A substitutional niobium impurity at the aluminum site in corundum (Al2O3) (charge -1, spin 3/2, about C3 symmetry, nucleus: O with 3 Al at 1.79 to 1.93 Å and 1 Nb at 2.11 Å, 2.11 Å from the atom with the most spin, mean of 3 alike) was studied in HSE06 hybrid DFT, where its isotropic ¹⁷O hyperfine constant A_iso equals -0.22 MHz, its anisotropic part b of the ¹⁷O hyperfine interaction (A∥ = a_iso + 2b) equals 1.73 MHz, its ¹⁷O NQCC equals 2.18 MHz, its nuclear quadrupole coupling asymmetry η equals 0.75, its Voronoi spin population of the atom equals 0.117 electrons and its p-projected spin magnetization within the atom's PAW sphere equals 0.024 electrons.

Within DD-PBE0 on HSE06 geometries, C on O's site next to Sc on Zr's site in monoclinic ZrO2 in P21/c (charge +1, spin 1, on the O site with 3 Zr at a mean 2.09 Å, about C1 symmetry, nucleus: O with 1 Sc at 2.19 Å and 3 Zr at 2.19 to 2.24 Å, 2.68 Å from the atom with the most spin) is found to have an isotropic ¹⁷O hyperfine constant A_iso of -7.88 MHz, an anisotropic part b of the ¹⁷O hyperfine interaction (A∥ = a_iso + 2b) of -2.43 MHz, a ¹⁷O NQCC of -0.66 MHz and a Voronoi spin population of the atom of 0.040 electrons.

Zr on Hf's site next to interstitial N in monoclinic HfO2 in P21/c (charge 0, spin 1/2, about C1 symmetry, nucleus: O with 1 N at 1.38 Å, 2 Hf at 2.16 to 2.22 Å and 1 Zr at 2.32 Å, 1.38 Å from the atom with the most spin) was studied in HSE06 hybrid DFT (remark: this charge is never the stable one), where its isotropic ¹⁷O hyperfine constant A_iso equals -21.0 MHz, its anisotropic part b of the ¹⁷O hyperfine interaction (A∥ = a_iso + 2b) equals -36.9 MHz, its ¹⁷O NQCC equals -9.62 MHz, its nuclear quadrupole coupling asymmetry η equals 0.29, its Voronoi spin population of the atom equals 0.195 electrons and its l = 0 projected spin population in the atom's PAW sphere equals 0.003 electrons.

A substitutional manganese impurity at the hafnium site in ordered Hf0.5Zr0.5O2 in Pc, No. 7 (polar orthorhombic phase, Hf and Zr in alternate (001) planes, charge -2, spin 5/2, about C1 symmetry, nucleus: O with 2 Zr at 2.07 to 2.20 Å, 1 Hf at 2.15 Å and 1 Mn at 2.34 Å, 2.34 Å from the atom with the most spin) was studied in r2SCAN on HSE06 geometries (remark: in a test radical the isotropic part was over 25% off the all-electron value), where its isotropic ¹⁷O hyperfine constant A_iso equals -6.24 MHz and its anisotropic part b of the ¹⁷O hyperfine interaction (A∥ = a_iso + 2b) equals -1.12 MHz.